Calculated properties

Within binary-encounter-Bethe (BEB) theory on Hartree-Fock orbitals with an ωB97M-V threshold, gaseous HfCl2(OMe)2 (name: dichlorodimethoxohafnium) (remark: not checked against measurements; Hartree-Fock's electronic state may differ from DFT's) is found to have an electron-impact ionisation rate coefficient for Maxwellian electrons at kT = 2 eV of 2.8e-16 m³/s, an electron-impact ionisation rate coefficient for Maxwellian electrons at kT = 3 eV of 2.7e-15 m³/s, an electron-impact ionisation rate coefficient for Maxwellian electrons at kT = 5 eV of 2e-14 m³/s and an electron-impact ionisation rate coefficient for Maxwellian electrons at kT = 10 eV of 1.2e-13 m³/s. Si–N bond scission in SiN* to give Si* and N* on Co/Si-terminated CoSi(100) was studied in harmonic transition-state theory on RPBE//rev-vdW-DF2 (remark: the saddle has no imaginary mode on a rigid slab), where its lg(k_fwd/s⁻¹) at 200 °C equals 1.9, its lg(k_fwd/s⁻¹) at 300 °C equals 3.8, its lg(k_fwd/s⁻¹) at 400 °C equals 5.2 and its log10 of the reverse rate coefficient in s⁻¹ per surface site at 300 °C, for unit coverages of the reacting species equals 7.7. Within HSE06-D3(BJ)//r2SCAN+rVV10, the etch step (*Si)GeBr3 + H(g) → *Si• + GeHBr3(g) (H• breaking the last Ge-Si back bond, from the Ge side) on H-terminated Si(111) with one H per top-layer Si atom (1.15 nm² cell) (remark: this method missed its lab check on barriers; semilocal DFT tends to lower or remove radicals' barriers; the saddle covers only a later part of the step) is found to have a transition-state energy relative to the separated reactants of 0.05 eV. Within PBEsol ΔSCF on r2SCAN+rVV10 geometries, an O atom (in C8H20HfO4; bonded to C and Hf; one of 3 alike) of reacted Hf(OEt)4 (split into C6H15HfO3 (on O) and C2H5O (on Si)) on amorphous SiO2 with 4.1 OH per nm² (coverage 0.34 per nm²) (remark: not checked against measurements; one small patch, and a learned potential made the glass; the surface is metastable, as it has a lower form; other products may be lower) is found to have a core-level O 1s binding-energy shift (relative to O bonded to C and Hf in gaseous Hf(OEt)4) of -0.27 eV. A surface Zr atom (bonded to 6 O, and to Cl of the adsorbate; 1.1 Å below the adsorbate-free surface's top heavy atom) beside the adsorbed product of the step O-H* + HfCl4 → O-HfCl3* + HCl on surface-hydroxylated m-ZrO2(001) (7.5 OH_br/nm²) (coverage 0.93 per nm²) was studied in PBEsol ΔSCF on r2SCAN+rVV10 geometries (remark: its lab check passed, but had no case like this; its calibration, in a metal, may not carry over; the product may have lower forms; less sure for a transition metal in a compound), where its E_B(Zr 3d5/2) (adsorbate-free surface E_vac = 0, calibrated to one experimental line) equals 186.20 eV. Pca2₁ HfO2 with 18.8% Al on cation sites, compensated by vacancies on 4.69% of O sites (stress-free, one quasi-random Hf26Al6O61 cell, single domain, axis 1 the long one and 3 along the polarization as counted from fluorite) was studied in r2SCAN+rVV10 (remark: not checked against measurements; the polar phase is strongly distorted), where its stiffness tensor element c11 equals 264 GPa, its stiffness tensor element c22 equals 370 GPa, its stiffness tensor element c33 equals 343 GPa, its stiffness tensor element c23 equals 127 GPa, its stiffness tensor element c13 equals 64 GPa and its stiffness tensor element c12 equals 109 GPa. Within rev-vdW-DF2, CH3C adsorbed on CoSi2(110) exposing both Co and Si atoms (remark: this method missed its lab check) is found to have a formation energy referenced to gas-phase CH4 and H2 of 1.62 eV. A Zn atom (bonded to 4 O; 3.61 Å from the defect) at interstitial H (charge +1; as a hydroxyl; nearest metals In at 2.6 Å, In at 2.6 Å, In at 2.7 Å, Ga at 2.8 Å and Ga at 2.8 Å) in low-density a-InGaZnO4 model with ρ = 5.53 g·cm⁻³ was studied in DFT-r2SCAN (remark: such values missed their lab check; a learned potential made the glass; includes a lasting rearrangement of the glass), where its ⁶⁷Zn NMR quadrupolar coupling parameter C_Q equals 32.0 MHz and its electric field gradient asymmetry parameter equals 0.56. Hf-doped layered hexagonal Al0.67Sc0.33N with charge-compensating cation vacancies (Hf on 6.25%, vacancies on 2.08% of cation sites), layers held flat (stress-free, one quasi-random Al28Sc16Hf3N48 cell) was studied in HSE06 on r2SCAN+rVV10 geometries (remark: not checked against measurements), where its energy relative to the wurtzite-type (B4) structure equals 48.1 meV per formula unit. An arsenic substitutional on boron (As_B) in c-BP (charge +2, no free-carrier scattering, 1e20 defects/cm³) was studied in PBEsol (partly with r2SCAN force constants) + T-matrix and Boltzmann transport (remark: the same calculation in r2SCAN missed its lab check on dopants that give free carriers; from a small supercell, whose images affect the defect strongly), where its κ_lat at 300 K with boundary scattering (L = 20 nm) equals 26.4 W m⁻¹ K⁻¹, its κ_lat at 300 K with boundary scattering (L = 100 nm) equals 58.1 W m⁻¹ K⁻¹ and its κ_lat at 300 K with boundary scattering (L = 1000 nm) equals 97.3 W m⁻¹ K⁻¹. Within LAK, Ni4Ta5P4 (space group I4/m, #87) (r2SCAN structure) is found to have a ballistic conductance per unit area across the (001) plane of 0.339 ×10¹⁵ S/m², a ballistic conductance per unit area across the (100) plane of 0.303 ×10¹⁵ S/m², a ballistic conductance per unit area across the (110) plane of 0.301 ×10¹⁵ S/m², a ballistic conductance per unit area across the (101) plane of 0.335 ×10¹⁵ S/m² and a ballistic conductance per unit area across the (111) plane of 0.330 ×10¹⁵ S/m². the fragmentation of gaseous SiF3(OAc) into SiF3 and OAc⁻ upon electron capture was studied in ωB97M-V//ωB97X-D3(BJ) (remark: not checked against measurements), where its 0 K thermochemical limit for the reaction equals 2.26 eV.